DFT results

Formula & Symmetry & Method & Remark & Formation energy [eV per atom] \\
\hline
LaPdIn & P-62m & DFT (r2SCAN) & - & -0.89 \\
ordered YSc1.5Ga0.5N3 & Cm & rev-vdW-DF2 & doubtful: it includes the strain energy of another functional's geometry & -1.66 \\
Al1 N3 Ti4 & P63/mmc & MACE-MPA-0 (machine-learned potential) & - & -1.50 \\
Co2 Dy6 Ga1 & Immm & DFT-PBE & - & -0.29 \\